r2SCAN meta-GGA predicts that gold diffusion via vacancies in tantalum nitride (TaN) (P-6m2) (on N's site, paired with a vacancy of N) has a Bader charge of Au (at the transition state) of -0.97 e, a magnetic moment of Au (at the transition state) of 0 μB, a relaxation volume (at the transition state) of 21.1 Å³, a shortest Au-N distance (at the transition state) of 2.10 Å and a shortest Au-Ta distance (at the transition state) of 2.36 Å.

r2SCAN on r2SCAN+rVV10 geometries predicts that a surface Au atom (bonded to 9 Au, and to Mo of the adsorbate; level with the adsorbate-free surface's top heavy atom; one of 2 alike) beside the adsorbed product of the step MoO2Cl2 → MoO2Cl* + Cl* on bare Au(111) slab (coverage 0.86 per nm²) (remark: the real surface's full reconstruction is left out; the product may have lower forms) has a Bader charge of Au (ground state) of -0.05 e and a Bader charge of Au (with the core hole, counting its charge) of 0.28 e.

r2SCAN meta-GGA predicts that an extra Au atom in organosilicate glass (SiCOH) with CH2 as a quarter of its bridges (charge -1, mean over cells' lowest sites) (remark: the glass is a bond-switching model) has a Bader charge of Au of -0.10 e and a net spin moment of 0.0 μB.